DFT results

compound  symmetry  system  method  remark  result
CH₃CH₂I* → CH₃CHI* + H* on Cp-precovered Ir(111) (1.9 Cp/nm²)  -  supercell area of 1.61 nm²  harmonic transition-state theory on RPBE//rev-vdW-DF2  the layer has a lower arrangement that the search missed; any barrier to entering the layer is left out; further bonds break past the saddle  log₁₀ of the reaction probability per gas-surface collision at 300 °C, without blocking by the layer -17.3
TiSi(101) slab  #62  Ti atom 1.02 Å below the outermost atom of a 15.8 Å FeB-type slab (b < c < a), relaxed in 1×1, cleaved between planes 0.38 Å apart, Ti-terminated on both faces  r²SCAN  r2SCAN probably overstates the clean faces' magnetism  out-of-plane displacement Δz from the bulk site (positive outward) -0.86 Å; in-plane displacement from the bulk position 1.73 Å; q_Bader 1.08 e; d_min(Ti-Si) 2.593 Å
α-quartz SiO₂(0001) with 9.7 geminal silanols/nm² and 2.8 added HCl/nm²  -  one impact of a neutral 25 eV Ar atom, incident along the surface normal, aim point 0.1 Å from the topmost Si, trajectory 1.83 Å from one H (1.2 Å above the top) and 1.46 Å from another H (0.7 Å above the top), T = 0 K  r²SCAN molecular dynamics  not checked against measurements; a longer run might end differently; one trajectory, not a mean  number of the slab's bonds left broken between the atoms that remain, after relaxing 3; count of newly formed bonds among the remaining slab atoms after relaxation 4
amorphous Al₂O₃/bixbyite In₂O₃(001) interface with one nearby Al atom replaced by In  -  5.7 Å into the amorphous Al2O3 from interface 1, at a site bonded to 6 O, Fermi level at the VBM of bixbyite In2O3, against tetragonal In and fcc Al  r²SCAN  one site in one model; not checked against measurements  ΔH_f (q = 0) 5.06 eV
SiH(NMe2)3 adsorbed on bare GaN(10-10)  -  coverage 1.01 × 10¹⁴ cm⁻², molecular state  r²SCAN+rVV10  not checked against measurements; at best metastable, as a reacted form is lower in r2SCAN+rVV10  E_ad (negative values indicate attraction to the surface) -2.17 eV
amorphous Ru₇₀Ta₃₀ with one Ru atom replaced by K  -  averaged over the different sites  RPBE on r²SCAN geometries  not checked against measurements; a learned potential made the glass; only 1 site gave a value; sites were chosen for an easy hop of the host's atom  vacancy-mediated migration barrier into an adjacent Ru vacancy 0.29 eV
bare Rh(111)  -  band of the rock of CH3 bonded to C (mixed with the C-C stretch of CH3 bonded to C; the 2nd highest in wavenumber of 3 such; one mode per cell) at the reacting site before the step Et* + H* → C2H6 (earlier: C2H6 dissociates at a bond to H), 1.0 nm² cell  r²SCAN+rVV10  such values missed their lab check in r2SCAN+rVV10  ω_harm 972 1/cm; harmonic freq. (deuterated, H → D) 741 1/cm
GeSe₂ in the amorphous state  -  reaction Ge-Se + HCl → Ge-Cl + H-Se of one molecule with one Ge-Se bond, at one 2.4 Å Ge–Se bond picked for a low product, with the attacked Ge bonded to 4 Se, and the leaving Se to 2 Ge at 79° to the bond, before the molecule arrives  r²SCAN+rVV10  a learned potential made the glass  Bader atomic charge Q of the attacked germanium centre 0.99 e; Bader effective charge of the departing Se atom -0.50 e